Computed values

* AgGaP2S6 (C2), sheet, 2 layers: r2SCAN meta-GGA (remark: doubtful) hole mass (harmonic mean over directions) 0.793 m_e
* ordered Zr0.4Ti0.6N (Immm, no. 71), (010) surface plane, 8.8 Å film: DFT (PBEsol) work function 2.58 eV
* Sc4PdAu2Ga (R-3m), neutral Sc-on-Pd antisite, 32-atom cell: HSE06 hybrid DFT density of states within about 0.4 eV of the Fermi level 0.561 states/eV per atom
* ruthenium (R-3m, no. 166), (11-20) surface plane, 6.7 Å film: r2SCAN meta-GGA work function 4.48 eV; vs experiment: Ru (hexagonal close packed, P63/mmc): work function = 4.71 eV
* RbMgCrF6 (P312), (11-20) surface, 10.5 Å film: TASK largest spin moment on one atom 3.015 μB
* InAlS2Se (Cmc21, no. 36): PET-OMAD-S+D3(BJ) (machine-learned potential) volume 22.0 Å³/atom
* Au4Si (C2221, no. 20), (001) surface plane, 7.8 Å film: HSE06 hybrid DFT (remark: doubtful) work function 4.89 eV
* Au3Ag8, (100)-oriented film, about 9 Å thick ({510} on the underlying cubic axes), with Pd for the outermost Ag: HSE06 hybrid DFT work function 4.43 eV